Computed values

Task: estimate the PBEsol result for rhombohedral Mg$_2$Cd$_3$S$_3$Se$_2$ (R3m, no. 160).
Answer: elastic Debye temperature 226.7 K

Task: estimate the PBEsol result for monoclinic Ge$_4$S$_2$SeTe (Cm, no. 8).
Answer: elastic Debye temperature 290.6 K

Q: What does MACE-MPA-0+D3(BJ) (machine-learned potential) give for BiAgBaS3 (P21/m, monoclinic)?
A: The elastic Debye temperature is 218.4 K.

Q: What does HISS give for orthorhombic Cs$_2$ZnSi (Cmcm, no. 63)?
A: The elastic Debye temperature is 102.8 K.